{"formula": "K8LiV4Mn3H24", "sg": "Pm-3m", "xc": "r2SCAN+rVV10", "formation energy [eV per atom]": -0.25}
{"formula": "zinc blende GaAs", "experiment": "formation enthalpy = -74.1 kJ/mol, or -0.384 eV/atom (zincblende, 298.15 K)", "xc": "hybrid DFT (HSE06)", "formation energy [eV per atom]": -0.45}
{"formula": "BaMgAsF", "sg": "P63mc, #186", "xc": "r2SCAN+rVV10", "formation energy [eV per atom]": -2.29}
{"formula": "LaInGa2O6", "sg": "Pbcn", "xc": "DFT (r2SCAN)", "formation energy [eV per atom]": -2.45}